First-principles data

Q: What does DFT-r2SCAN give for the 197Au Mössbauer spectrum of Zr4AuC2Sb (P-6m2)?
A: The quadrupole splitting (Au) is -3.26 mm/s, the field gradient Vzz (Au) is -30.8 ×10²¹ V/m² and the field gradient's asymmetry (Au) is 0.00.

Q: What does DFT-r2SCAN give for tetragonal Y2Rh3IrP4 (yttrium rhodium iridium phosphide) (P-4m2, no. 115)?
A: The field gradient's asymmetry (Y) is 0.10, the field gradient Vzz (Ir) is -18.5 ×10²¹ V/m², the field gradient's asymmetry (Ir) is 0.00, the quadrupole coupling size (Ir) is 364 MHz and the highest NQR line (Ir) is 182 MHz.

Q: What does DFT-r2SCAN give for orthorhombic CuAu2Zn6 intermetallic (Immm, no. 71)?
A: The field gradient Vzz (Au) is 16.9 ×10²¹ V/m² and the field gradient's asymmetry (Au) is 0.47.

Task: estimate the DFT-r2SCAN result for tetragonal Pd15AuBi4 intermetallic (P4/mmm, no. 123).
Answer: field gradient Vzz (Au) 3.55 ×10²¹ V/m², field gradient's asymmetry (Au) 0.00, quadrupole coupling size (Au) 47.0 MHz and highest NQR line (Au) 23.5 MHz

Task: estimate the r2SCAN with HSE06 band edges result for zirconium on the hafnium site in rutile HfO2 (P4_2/mnm, no. 136) (remark: further charges may be stable).
Answer: zero phonon line (hole capture at charge -2) 5.21 eV, relaxation energy (hole capture at charge -2) 1.09 eV, mean phonon energy (hole capture at charge -2) 53 meV, lower bound on the Huang Rhys factor (hole capture at charge -2) 20.5, classical barrier to nonradiative capture (hole capture at charge -2) 3.90 eV and emission peak if radiative (hole capture at charge -2) 4.12 eV

Task: estimate the r2SCAN+U+rVV10 result for Mn(CO3)(O2) (P1).
Answer: electron mass (at 20° from b) 3.6 m_e, electron mass (at 8° from [11−1]) 5.1 m_e and electron mass (at 23° from the normal to the bc plane) 9.3 m_e

Task: estimate the DFT-r2SCAN result for tetragonal La5Ga2Al intermetallic (I4/mcm, no. 140).
Answer: field gradient's asymmetry (Al) 0.00

Q: What does r2SCAN+U give for monoclinic CoAuF5 (cobalt gold fluoride) (C2/c, no. 15)?
A: The field gradient Vzz (Au) is -22.7 ×10²¹ V/m² and the field gradient's asymmetry (Au) is 0.19.

Q: What does r2SCAN+rVV10 shifted to the HSE06 gap give for monoclinic GaTaBr6 (gallium tantalum bromide) (C2/m, no. 12)?
A: The refractive index at 589 nm is 1.99.

Task: estimate the r2SCAN+rVV10 result for AuPbSb (P63mc).
Answer: field gradient Vzz (Au) 28.8 ×10²¹ V/m², field gradient's asymmetry (Au) 0.00, quadrupole coupling size (Au) 381 MHz and highest NQR line (Au) 191 MHz

Task: estimate the r2SCAN+rVV10 result for the 197Au Mössbauer spectrum of Ba4AuAsO (Cmcm).
Answer: quadrupole splitting (Au) 3.82 mm/s, field gradient Vzz (Au) 35.9 ×10²¹ V/m² and field gradient's asymmetry (Au) 0.13

Q: What does DFT-r2SCAN give for orthorhombic La3Y2Au3 intermetallic (Immm, no. 71)?
A: The electrons outside the atoms per formula unit is 0.10.